Simulation summary

Formula	System	Method	Remark	Segregation energy from a substitutional site in bulk RuAl (negative if bound) (most stable site) [eV]
Ta substituting for Ru at the Σ5 (310)[001] symmetric tilt grain boundary in CsCl-type RuAl	one solute atom per 0.84 nm²	DFT (r2SCAN)	not checked against measurements	-1.32